dolomite-type SrSn(BO₃)₂ was studied in DFT-HSE06, where its net magnetic moment μ equals 0.0 μ_B/atom. Within DD-r2SCANH with spin-orbit coupling, reidite (zirconium(IV) silicate) [I4₁/a, No. 88] is found to have a calculated band gap of 7.0 eV. When ZrSiO4 (amorphous) is measured, the band gap is 6.0 eV. Sc₄SbTe₄ [I4/m, No. 87] was studied in r2SCAN+rVV10, where its formation enthalpy equals -1.3 eV atom⁻¹. V₁₂AuGa₃ [Pmmm, No. 47] was studied in DFT-r2SCAN, where its mass density equals 7.54 g/cm³, its energy relative to competing phases equals 20 meV/atom, its E_coh per atom equals 4.47 eV atom⁻¹ and its N(EF) equals 0.95 per eV per atom. Within DFT-r2SCAN, arsenopyrite-type rhodium diphosphide is found to have a compression modulus of 181 GPa. Within Meep, on r2SCAN with the gap of HSE06, zinc antimonate (ZnSb₂O₆) [P4₂/mnm, No. 136] (gap: HSE06, wavelength: 275, period: 100, width: 30, height: 150) is found to have a wire grid polariser extinction ratio (ER) at 275 nm of 3.5 dB and a wire-grid pass-axis transmission (275 nm) of 87 %. a ThRhGa(11-20) slab [P-62m, No. 189] was studied in DFT-r2SCAN, where its surface formation energy equals 1.4 J/m^2. Within DFT-r2SCAN, a BaPd₂As₂(103) slab [P4/mmm, No. 123] is found to have a work function φ of 3.5 eV. Ag2CuFeO4 [C2/m] was studied in r2SCAN+U, where its mass density equals 6.66 g/cm³, its energy relative to competing phases equals 37 meV/atom and its N(EF) equals 0.28 per eV per atom. HoIr₃Ge₇ [R-3c, No. 167] was studied in DFT-r2SCAN, where its light transmittance τv of a layer of thickness 10 nm under daylight illumination equals 18 %, its negative of the ratio of the real to the imaginary part of the permittivity at 633 nm equals 0.00, its optical reflectivity at a wavelength of 633 nm equals 50 % and its polarization contrast in reflectance at 633 nm equals 2 points. Si₂S₃ [Pnma, No. 62] was studied in a model fitted to full electron-phonon transport (PBEsol, on bands fitted to HSE06's), where its maximum p-type power factor (direction-averaged, from a model fitted to full matrix elements) equals 7.9 μW/(cm K²). BiGa₂S₄ [P4/nnc, No. 126] was studied in HSEsol, where its formation enthalpy equals -0.7 eV atom⁻¹. Within r2SCAN+rVV10, CaAlSiH [P3m1, No. 156] is found to have a shear modulus of 44 GPa and a Young modulus of 105 GPa. Within Boltzmann equation in PET-MAD, on a structure that the potential relaxed and DFT didn't, AlSiTe3 [P-31m] (temperature: 300) is found to have a relative coherence contribution to the lattice thermal conductivity at 300 K (BTE, machine-learned potential) of 3.96 %, a four-phonon scattering rate normalized to the total rate for heat-carrying phonons at 300 K (BTE with MLP force constants) of 5.8 %, a phonon MFP at 50% of cumulative κL at 300 K from the Boltzmann transport equation with an MLIP of 49.1 nm, a MLIP lattice thermal conductivity in the a direction at 300 K from the phonon BTE of 6.29 W/(m·K), a MLIP-based phonon thermal conductivity in the b direction at 300 K from Boltzmann transport theory of 6.29 W/(m·K) and a lattice thermal conductivity along the c axis at 300 K (BTE, MLIP) of 0.87 W/(m·K). Within r2SCAN+rVV10, from the elastic constants, rock-salt burnt lime is found to have a vL (polycrystal) of 8.25 km/s, a transverse elastic wave velocity vt of the polycrystalline material of 4.96 km/s and a θD from the elastic constants Cij of 684 K. Experimentally, it has a longitudinal speed of sound of 8.155 km/s (rock salt, 298 K, Hill average of single-crystal constants, ultrasonic pulse), a transverse speed of sound of 4.928 km/s (rock salt, single crystal, 298 K, Hill average from single-crystal constants, ultrasonic pulse) and a Debye temperature of 674.9 K (rock salt, 298 K, from elastic constants, Hill average, pulse ultrasonics). hcp elemental ruthenium was studied in DFT-r2SCAN, where its relative width of the superconducting gap distribution on the Fermi surface in r2SCAN, with any spin-orbit coupling correction equals 44 %, its clean-limit London penetration depth (r2SCAN, with any spin-orbit correction) equals 27 nm, its ξ0 (clean limit, r2SCAN + any SOC correction) equals 490 nm, its electron–phonon coupling constant times mean square phonon energy equals 288 meV² and its Allen-Dynes logarithmic average frequency ωln (r2SCAN, any SOC correction included) equals 23.7 meV.